Computed values

We ran HSE on BaLaN₃Nb₂O₃ (Pmc2₁) and found that its magnetic moment per atom is 0.00 Bohr magnetons per atom.
We ran HSE on CdLa₂O₉Ti₂Zn (P2₁/c) and found that its atomic volume is 11.9 Å³/atom.
We ran r²SCAN on O₇TeZn₄ (F4̄3m) and found that its ΔHf is -1.38 eV/atom.
We ran r2SCAN+rVV10 on Ba2GeP2N6 (C2221) and found that its atomic volume is 13.8 Å³/atom.
We ran r²SCAN on GaNa₄O₄V (R3̄m) and found that its atomic volume is 13.6 Å³/atom.
We ran r2SCAN+rVV10 on Bi₃LiS₅ (P1̄) and found that its computed Eg (direct) is 1.71 eV.
We ran r2SCAN+rVV10 on Mg₃S₄V (R3̄m) (remark: without scattering by spins) and found that its κph,a (300 K, r2SCAN BTE) is 10.90 W m⁻¹ K⁻¹, its κL along b at 300 K (r2SCAN, phonon BTE) is 10.90 W m⁻¹ K⁻¹, its lattice contribution to the c-axis thermal conductivity at 300 K from Boltzmann transport theory at the r2SCAN level is 9.07 W m⁻¹ K⁻¹, its average lattice thermal conductivity κL at 300 K without isotope scattering (Boltzmann transport equation, r2SCAN) is 10.63 W m⁻¹ K⁻¹ and its κL along the highest-κ direction at 300 K (r2SCAN, BTE) is 10.90 W m⁻¹ K⁻¹.
When Li2PtAl (F-43m) is calculated with r²SCAN, the resistivity ρ at 300 K is 7.2 uOhm cm.